DFT results

formula & space group & theory & result \\
\hline
Hf3Zr3GaBi2 & P-62m & r2SCAN meta-GGA & D(E) averaged from about 0.2 eV below to about 0.2 eV above E$_F$ 0.347 states/eV per atom \\
Sc2Rh4PbAl & P4/mmm & DFT (PBEsol) & D(E) averaged from about 0.2 eV below to about 0.2 eV above E$_F$ 0.301 states/eV per atom; Hill-averaged shear modulus G$_H$ 79.17 GPa; Young's modulus E in the Hill approximation 205.6 GPa; C11 264.7 GPa; C12 115.2 GPa; C13 134.2 GPa \\